r2SCAN meta-GGA predicts that migration of the Sc interstitial in tungsten mononitride in Pm3̄m (remark: not checked against measurements; a structure wasn't relaxed in its final electronic state; a lower path may be missing) has a migration energy for three-dimensional diffusion of 7.39 eV and a highest saddle-point energy along the Sc diffusion path relative to bulk Sc of 4.89 eV.
r2SCAN meta-GGA gives Ge at the Σ19 (116)[1-10] symmetric tilt grain boundary in bcc Mo (most stable site, one solute atom per 0.61 nm²) a nearest Mo neighbor distance of the Ge solute of 2.58 angstrom, an atoms-in-molecules (AIM) charge of the Ge solute atom of -0.76 e and a volume of the Voronoi polyhedron around the Ge solute of 14.4 Å^3.
PBEsol ΔSCF on r2SCAN+rVV10 geometries predicts that an O atom (in Cl2HO3Si; bonded to O and Si) of the adsorbed product of the step O-SiHCl2* + O3 → O-SiCl2(OOOH)* (earlier: SiHCl3 binds at O-H and loses Cl as HCl) on (101) surface of α-cristobalite SiO₂ with a single-silanol density of 4.9 nm⁻² (0.61 nm⁻² coverage) (remark: its lab check passed, but had no case like this; the product may have lower forms) has an O 1s core-level binding energy (CLBE, from the surface's pre-adsorption vacuum level, aligned to one measured peak) of 538.87 eV and a binding energy offset of the oxygen 1s photoemission peak from the substrate's own peak of 0.93 eV.
r2SCAN+rVV10 on rescaled rev-vdW-DF2 geometries gives Hf_Co in CoSi₂(110) (Co/Si-terminated, site depth 1.9 Å) (hafnium relaxes away from the ideal site) (remark: the same calculation in rev-vdW-DF2 missed its lab check on pure metals; a host atom moved far off its site; metastable, as the impurity lies lower away from the site) a reaction energy for substituting Hf for Co, consuming solid Hf and forming ferromagnetic solid Co of 1.02 eV and a solute segregation energy (zero at the corresponding site 3.8 Å deep, negative where this site is more stable) of -1.22 eV.